DFT-r2SCAN gives FePdPt$_{2}$ [P4/mmm] (remark: not the ground state; without LO-TO splitting) a top zone-centre optical mode of 260 1/cm.